Calculated properties

With RPBE//r2SCAN+rVV10, we obtain for the reaction O-H* + O-SiHCl2* → (O)2SiHCl* + HCl (later ligand exchange; following O-H* + SiHCl3 → O-SiHCl2* + HCl; the grafted Si is bonded to one O of the surface) on hydroxylated α-Al2O3 substrate, (0001) face, bridging OH site density 15.3 nm⁻² (1.37 nm² cell) (remark: not checked against measurements) an energy of reaction to the separated products, best of the sites examined of 0.10 eV. With r2SCAN, we obtain for the 12 O atoms (those within 4 Å of the defect) at an O vacancy holding one H (charge -1; as H on metal; the missing O was bonded to 1 In and 2 Ga; nearest metals In at 1.9 Å, Ga at 2.0 Å, Ga at 2.8 Å, Ga at 3.5 Å and Ga at 3.6 Å) in amorphous indium gallium oxide with an atomic In:Ga ratio of 1:5 (remark: not checked against measurements; a learned potential made the glass; it may ionize in a larger cell; metals trap two of the electrons, and in HSE06 such forms are almost never as stable as charge +1; without the cell's charged background, about 0.2 eV higher per unit of positive charge) a mean initial-state chemical shift in O 1s binding energy with respect to the same sites in the defect-free host of -0.16 eV.